First-principles data

crystal	symmetry	system	functional	remark	result
ZrTa2C2	Immm	-	r2SCAN+rVV10	-	crystal density 11.44 g/cc; decomposition energy ΔEd (compound minus competing phases) 56 meV per atom; energy of cohesion 8.40 eV per atom; Fermi-level density of states 0.29 per eV per atom
VPt	P4/mmm	-	r2SCAN	-	ΔHf -0.64 eV per atom
AlCu2InSe4	No. 82	-	r2SCAN	-	shear modulus 27 GPa; Young's modulus 71 GPa
Pr2NiGa12	P4/nbm	(102) surface, no spin	r2SCAN	perhaps lowered by a distortion	surface formation energy 0.98 J/m^2